Within PBEsol on HSE06 geometries, a regular Si-Si bond with added H and Cl (charge 0; 1.0 Å into the Si from the interface; nearest its centre are Si at 1.2 Å, O at 1.4 Å and O at 1.5 Å) in a stack of SiO2 on Si(001) (model 2) (remark: atoms' shifts narrowly missed their lab check; one small model of the interface) is found to have a defect-induced initial-state Si 2p binding-energy shift for one atom 3.0 Å from the defect center (higher-valued of 2 site types at that distance) of 0.17 eV, a change in initial-state O 1s binding energy caused by the defect at one atom 3.4 Å from its centre of 0.10 eV, a change in initial-state Si 2p binding energy caused by the defect at one atom 3.5 Å from its centre of 0.03 eV, a change in initial-state O 1s binding energy caused by the defect at one atom 3.6 Å from its centre of 0.07 eV, a change in initial-state O 1s binding energy caused by the defect at one atom 3.9 Å from its centre of -0.20 eV and a change in initial-state Si 2p binding energy caused by the defect at one atom 4.2 Å from its centre of -0.10 eV.